Simulation summary

Compound  Method  Work of separation [J/m^2]  Minimum distance across the interface d_min [angstrom]  Interfacial dipole shift [eV]
tetragonal AlInP2(112) [zincblende (110)] with a hexagonal MoS2(0001) overlayer  r²SCAN+rVV10  0.266  3.28  0.0562
F-43m CdTe(110) on P-31m CdAs2O6(10-11)  r²SCAN+rVV10  0.565  2.31  -0.538